[rev-vdW-DF2] the reaction CH2CCHCH* + O* → CHCHCCH* + OH* on Ru(10-15): length of the breaking C-H bond in the transition state = 1.37 Å, d_TS(H-O), forming bond = 1.33 Å, imaginary frequency of the transition state (magnitude, rigid slab) = 1472 cm⁻¹, Bader charge on the adsorbate in the transition state (net) = -1.46 e, ZPVE correction to the forward barrier height = -0.16 eV